DFT results

Within PBEsol, AgNiP (space group F-43m) is found to have an elastic Debye temperature θ_D of 267.4 K.
Within HSE06, Sr3Al2SnGe (space group Imm2) is found to have an elastic Debye temperature θ_D of 290.1 K.
Ga4AlAs2Bi3 (space group Imm2) was studied in PBEsol, where its elastic Debye temperature θ_D equals 223.7 K.
B2CSe (space group I-42d) was studied in r²SCAN, where its elastic Debye temperature θ_D equals 963.5 K.
Within PBEsol, post-perovskite MgGeO3 (space group Cmcm) is found to have an elastic Debye temperature θ_D of 583.7 K.
Pd4Si (space group Cmmm) was studied in HSE06, where its elastic Debye temperature θ_D equals 316.8 K.
CsRbLiBi (space group P2_1/m) was studied in SevenNet-l3i5+D3(BJ) (machine-learned potential) (remark: doubtful: it relaxed to a cell whose proportions differ from the given one's by over 8%), where its elastic Debye temperature θ_D equals 121.2 K.
PbTl2Se2O8 (space group R-3m) was studied in PBEsol, where its elastic Debye temperature θ_D equals 150.8 K.
FrK3F4 (space group Cmmm) was studied in HISS+SOC, where its elastic Debye temperature θ_D equals 228.7 K.
Within PBEsol, Cd3Zn4Te7 (space group R3m) is found to have an elastic Debye temperature θ_D of 190.6 K.
TaRhAu2 (space group P4/mmm) was studied in PBEsol, where its elastic Debye temperature θ_D equals 232.1 K.
CdZn6S7 (space group R3m) was studied in PBEsol, where its elastic Debye temperature θ_D equals 328.2 K.
Au2SiBi2 (space group P21/m) was studied in PET-OMAD-S (machine-learned potential), where its elastic Debye temperature θ_D equals 95.89 K.
Ag4Al (space group Immm) was studied in r²SCAN, where its elastic Debye temperature θ_D equals 238.0 K.
Ba2Ir2RhAuB4 (space group C222) was studied in HSE06, where its elastic Debye temperature θ_D equals 328.8 K.
Within PBEsol, AgBiTe2 (space group R-3m) is found to have an elastic Debye temperature θ_D of 172.5 K.
Within LDA, MgPtPd2 (space group P4/mmm) is found to have an elastic Debye temperature θ_D of 314.7 K.
Within PBEsol, Ba2Zn2OSe2F2 (space group I4/mmm) is found to have an elastic Debye temperature θ_D of 269.3 K.
Within PET-MAD-S 1.6 (machine-learned potential), Ge2Sn4SiC (space group Amm2) is found to have an elastic Debye temperature θ_D of 251.1 K.
Within HSE06, Zr4RhCu (space group Cmmm) is found to have an elastic Debye temperature θ_D of 333.0 K.
Sr2SnPbSi (space group Pm) was studied in PBEsol, where its elastic Debye temperature θ_D equals 180.0 K.
Al4Se3S2 (space group C2/m) was studied in PBEsol, where its elastic Debye temperature θ_D equals 383.4 K.
Within HSE06, Pt5Sn (space group C2/m) is found to have an elastic Debye temperature θ_D of 203.6 K.
B2NP (space group Pmn2_1) was studied in PET-MAD-S 1.6+D3(BJ) (machine-learned potential), where its elastic Debye temperature θ_D equals 1250 K.
ordered InP0.4As0.6 (space group C2) was studied in PBEsol, where its elastic Debye temperature θ_D equals 256.6 K.
Within PBEsol, Rb4SiCN4 (space group C2/m) is found to have an elastic Debye temperature θ_D of 205.0 K.
TaZr2 (space group P6/mmm) was studied in PBEsol, where its elastic Debye temperature θ_D equals 238.3 K.
VB3 (space group C2/m) was studied in PBEsol, where its elastic Debye temperature θ_D equals 1231 K.
Within PBEsol, SrSn3Se4 (space group Pm-3m) is found to have an elastic Debye temperature θ_D of 238.4 K.
Be2CuGaSe4 (space group I-42m) was studied in PBEsol+D3(BJ), where its elastic Debye temperature θ_D equals 346.6 K.
Within HSE06, Ga3AlAsSb3 (space group P3m1) is found to have an elastic Debye temperature θ_D of 287.9 K.
BaRh2Sb (space group R-3m) was studied in HSE06, where its elastic Debye temperature θ_D equals 219.9 K.